Computed values

PET-OMat-S (machine-learned potential) gives NaCdI3 (R-3) (-2% biaxial strain in the (0001) plane) a volume of 37.5 Å3/atom.
DFT-PBEsol gives tetragonal Ti2Ta5W (P-4m2) a volume of 17.3 Å3/atom.